Computed values

crystal  symmetry  system  theory  remark  result
β-silicon nitride  P63/m  Nb-for-Si substitution (NbSi), net spin 0 μB at charge +1 and 1 μB at charge 0  r2SCAN + one-dimensional multiphonon theory with HSE06 coupling  other routes probably dominate; such values missed their lab check badly, and real capture can be far faster  direct multiphonon electron capture cross-section at 300 K, charge state +1 3.1e-24 cm²; direct MPE hole capture cross section at 300 K (initial charge 0) 1.8e-20 cm²
alpha-alumina  -  Ru-for-Al substitution (RuAl), net spin 1 μB at charge -4 and 0 μB at charge -5  HISS + one-dimensional multiphonon theory with HSE06 coupling  one charge is never the lowest (negative U); an unsure charge correction; the repulsion is overstated; such values missed their lab check badly, and real capture can be far faster  direct multiphonon electron capture cross-section at 300 K, charge state -4 2.3e-21 cm²
wurtzite aluminum nitride  -  N-on-Al antisite defect (NAl), net spin 1 μB at charge +3 and 0 μB at charge +2, in a metastable form at charge +2  DD-r2SCAN + one-dimensional multiphonon theory with HSE06 coupling  the repulsion is overstated; such values missed their lab check badly, and real capture can be far faster  direct MPE hole capture cross section at 300 K (initial charge +2) 1e-20 cm²
diamond cubic silicon  Fd-3m  interstitial H atom (H(i)), net spin 0 μB at charge +1 and 1 μB at charge 0  HISS + one-dimensional multiphonon theory with HSE06 coupling  one charge is never the lowest (negative U); from an extrapolated curve; other routes probably dominate; such values missed their lab check badly, and real capture can be far faster  direct multiphonon electron capture cross-section at 300 K, charge state +1 1.2e-14 cm²